Cu2HgSiTe3S in Cm; r2SCAN meta-GGA; mixing enthalpy with respect to I$\bar{4}$2m Cu$_2$HgSiTe$_4$ and I$\bar{4}$2m Cu$_2$HgSiS$_4$ 23.85 meV atom⁻¹